Crystal	Space group	Functional	Result	lab value
NH4NbO(C2O4)2·4H2O	P21/m, #11	r²SCAN+rVV10 shifted to the HSE06 gap	threshold energy for direct absorption of 1 per micrometer 5.27 eV; theoretical onset–gap separation (E_onset − E_gap) 0.08 eV; threshold energy for direct absorption of 10 per micrometer 6.12 eV; coefficient of direct absorption for 589 nm light 0.00 per μm; limiting efficiency of a 0.5-micrometre-thick solar cell based on the direct absorption spectrum 0.0 %	-
LaNi2GaN	Cmcm, #63	r²SCAN	electronic density of states at the Fermi level N(EF) 0.53 per eV per atom	-
Sr2Mg3AgSn4	P-4m2	r²SCAN	absorptive part of the interband relative permittivity at 3 eV 19; absorptive part of the interband relative permittivity at 5 eV 4.7	-
Tl3La2AcTe6	C2/m, #12	r²SCAN+rVV10	theoretical band gap 1.29 eV	-
CrRh4Ir	Cmmm	r²SCAN	nearest-neighbour Cr–Rh distance 2.66 Å; nearest-neighbour Rh–Ir distance 2.66 Å	-
Sc5InGe2	I4/mcm, #140	r²SCAN	absorptive part of the interband relative permittivity at 0.5 eV 57; absorptive part of the interband relative permittivity at 0.75 eV 32; absorptive part of the interband relative permittivity at 1 eV 39; absorptive part of the interband relative permittivity at 1.25 eV 29; absorptive part of the interband relative permittivity at 1.5 eV 20; absorptive part of the interband relative permittivity at 2 eV 12	-
K3Pt2O6	R-3, #148	r²SCAN	enthalpy of formation -1.15 eV/atom	-
Mg4Co7P6	Im-3m, #229	r²SCAN	rigidity modulus 115 GPa; Young's modulus 280 GPa; Poisson's coefficient ν 0.21; density 5.64 g/cm^3; inverse volume compressibility 163 GPa; universal anisotropic index 0.01	-
tetragonal zircon BiVO4	I41/amd, #141	r²SCAN shifted to the HSE06 gap	ordinary refractive index at 589 nm 2.28; refractive index at 589 nm for light polarized along c 2.57	BiVO4 (phase not stated): refractive index = 2.45 (single crystal, at 670 nm, mean refractive index), refractive index = 2.45 (at 670 nm, mean index)
La3Ir2Cu4	C2/m	r²SCAN	stiffness coefficient c46 5.5 GPa	-
Ni9Ge2Si	P4/mmm, #123	r²SCAN	number of electrons in occupied 3d states per Ni atom 8.9; mean energy of the filled nickel 3d states measured from the Fermi level -2.07 eV; number of electrons in occupied 4s states per Ge atom 1.5; mean energy of the filled germanium 4s states measured from the Fermi level -9.84 eV; number of electrons in occupied 4p states per Ge atom 3.0; mean energy of the filled germanium 4p states measured from the Fermi level -5.01 eV	-
Pd6AgSn	P4/mmm, #123	r²SCAN	plasma energy 5.09 eV; rms Fermi velocity ⟨v_F²⟩^(1/2) 4.72 ×10⁵ m/s; ρ0λ product 10.1 ×10⁻¹⁶ Ω m²; minimum plasma frequency 4.98 eV; ωp,max 5.32 eV; product of resistivity and electron mean free path along the most favourable axis 8.90 ×10⁻¹⁶ Ω m²	-
C10H10Br8N2Sn	P-1, #2	HSE06	theoretical band gap 3.21 eV	-
Sr2CaIrO6	I4/m	r²SCAN	Ca quadrupolar coupling magnitude 0.078 MHz; highest Ca NQR frequency 0.017 MHz	-
Sc4TeS2	Cmcm, #63	r²SCAN	plasma energy 2.35 eV; rms Fermi velocity ⟨v_F²⟩^(1/2) 2.71 ×10⁵ m/s; ρ0λ product 26.2 ×10⁻¹⁶ Ω m²; minimum plasma frequency 1.80 eV; ωp,max 3.00 eV; product of resistivity and electron mean free path along the most favourable axis 17.0 ×10⁻¹⁶ Ω m²	-
Hf4Zr2Ga3N3	C2/c, #15	r²SCAN	mean Bader atomic volume of hafnium 13.8 Å3; mean Bader atomic volume of zirconium 14.2 Å3; mean Bader atomic volume of gallium 22.5 Å3; mean Bader atomic volume of nitrogen 12.0 Å3	-